Calculations on an O atom (bonded to 1 In, 1 Ga and 1 Zn; 3.60 Å from the defect) at an O vacancy (charge +2; the missing O was bonded to 1 In and 2 Zn; nearest metals Zn at 2.2 Å, In at 2.4 Å, Zn at 3.0 Å, Ga at 3.1 Å and Ga at 3.2 Å) in InGaZnO4 (amorphous, low density, 5.24 g/cm³) with LAK on r2SCAN geometries (remark: such values missed their lab check; a learned potential made the glass) yield a nuclear quadrupole coupling constant C_Q of ¹⁷O of 3.94 MHz.